Simulation summary

N12-SX run on Zn3Hg2MgTe6 (P3m1) finished: calculated direct band gap = 1.083 eV
r2SCAN+SOC run on SnO2 (C2/m) finished: calculated electronic band gap = 2.45 eV [lab value: SnO2 (P42/mnm): band gap = 3.6 eV (bulk)]
PBEsol+SOC run on FeCs2F5 (P4/mmm) finished: maximum local spin moment = 4.084 μB, maximum on-site orbital magnetic moment (absolute value) = 0.015 μB
AM05 run on PtBe5 (F-43m), -3.6% equibiaxial strain in (001) finished: energy difference ΔE with respect to the unstrained lattice = 35.13 meV per atom, mean in-plane normal stress in the tension-positive convention = -19.14 GPa
MACE-MPA-0 (machine-learned potential) run on FeTi2Hf (Immm) finished: E_form = -0.18 eV/atom
LDA run on AlY3N (Pm-3m), +1.6% equibiaxial strain in (111) finished: N(E) within ~0.2 eV of EF = 0.378 states/eV per atom, energy difference ΔE with respect to the unstrained lattice = 6.664 meV per atom, mean in-plane normal stress in the tension-positive convention = 3.240 GPa
PBEsol run on Al3FeMn2 (P4/mmm) (remark: without LO-TO splitting) finished: highest-frequency Γ mode without LO–TO splitting = 366 1/cm
rev-vdW-DF2 run on Nb2Ta (C2/m) finished: E_form = -0.01 eV/atom
AM05+SOC run on Co3V (Pm-3m) finished: N(E) within ~0.2 eV of EF = 0.909 states/eV per atom
PBEsol run on ZrHfSr2O6 (I4/m) (remark: doubtful: two programs disagree under PBEsol) finished: static dielectric constant = 44.8
HSE06 run on WAg2Ni (P4/mmm) finished: lowest optical phonon frequency at Γ (imaginary shown as negative) = 54.73 1/cm
mBEEF run on Pb3As4 (P-43m) finished: E_form = 0.15 eV/atom